Simulation summary

PBEsol run on Ir2RuW3 (space group P4/mmm), (101) surface, 8.0-Å-thick slab finished: E_vac − EF = 4.7 eV
PBEsol run on Ru6SbTi5 (space group Immm), (001) surface, 19.6-Å-thick slab finished: E_vac − EF = 4.7 eV
r2SCAN run on elemental silver (space group Fm-3m), (311) surface, 4.9-Å-thick slab finished: E_vac − EF = 4.2 eV [experiment: Ag (Fm-3m): work function 4.3 eV (approximate)]
LDA run on BCo2Fe, film with its surfaces parallel to the (010) planes, ~10 Å thick finished: E_vac − EF = 4.6 eV
HSE06 run on Sc6Sn2O (space group Fm-3m), (111) surface, 10.2 Å film finished: E_vac − EF = 3.9 eV
HSE06 run on Ca2H4Pd (space group I4/mmm), (100) surface, 5.3-Å-thick slab (remark: doubtful) finished: E_vac − EF = 3.4 eV
r²SCAN+rVV10 run on AgAuNi2Sn4 (space group C2/m), (010) surface, 4.1-Å-thick slab finished: E_vac − EF = 4.6 eV
r2SCAN run on ScIrAl2, (001) film, about 14 Å thick (on the ordered crystal's own axes), with Ga for the outermost Al finished: E_vac − EF = 4.3 eV